{"formula": "Ga2O3 in the amorphous state", "case": "O atom (bonded to 3 Ga at 1.82 to 2.03 Å), defect-free, melt-quenched sample 8", "xc": "r2SCAN meta-GGA", "remark": "such values missed their lab check; a learned potential made the glass", "electric quadrupole coupling constant C_Q of the O-17 nucleus [MHz]": 4.90, "electric field gradient asymmetry parameter": 0.61}
{"formula": "amorphous Ga-Zn oxide (Ga:Zn = 2:1)", "case": "O atom (bonded to 2 Ga and 2 Zn; 3.68 Å from the defect) at an O vacancy with one H 2.5 Å away (charge -1; as H on metal; the missing O was bonded to 2 Ga and 2 Zn; the metals nearest to the vacant site are Zn at 1.6 Å, Ga at 2.1 Å, Ga at 2.2 Å, Zn at 2.4 Å and Ga at 3.6 Å)", "xc": "LAK on r2SCAN geometries", "remark": "such values missed their lab check; a learned potential made the glass; metals trap two of the electrons", "electric quadrupole coupling constant C_Q of the O-17 nucleus [MHz]": -1.95}
{"formula": "amorphous Ga-Zn oxide (Ga:Zn = 1:2)", "case": "O atom (of a hydroxyl; neighbours Ga at 1.87 Å (which has 4 O), Zn at 2.03 Å (4 O); H at 0.976 Å; 0.98 Å from the defect) at interstitial H (charge -1; as a hydroxyl; nearest metals Ga at 2.3 Å, Zn at 2.4 Å, Ga at 2.6 Å, Ga at 2.7 Å and Zn at 2.8 Å)", "xc": "HSE06 on r2SCAN geometries", "remark": "such values missed their lab check; a learned potential made the glass; it may ionize in a larger cell; metals trap two of the electrons, and in HSE06 such forms are almost never as stable as charge +1", "electric quadrupole coupling constant C_Q of the O-17 nucleus [MHz]": 7.14, "electric field gradient asymmetry parameter": 0.53}
{"formula": "amorphous mixed oxide of indium, gallium and zinc in the atomic proportions 1:2:1", "case": "O atom (bonded to 1 In, 2 Ga and 1 Zn at 1.82 to 2.16 Å), defect-free, melt-quenched sample 5", "xc": "r2SCAN meta-GGA", "remark": "such values missed their lab check; a learned potential made the glass", "electric quadrupole coupling constant C_Q of the O-17 nucleus [MHz]": -2.35, "electric field gradient asymmetry parameter": 0.44}